DFT results

Within r2SCAN+rVV10, La$_3$GeN (Cmcm, no. 63) is found to have a ΔE$_f$ of -1.03 eV/atom.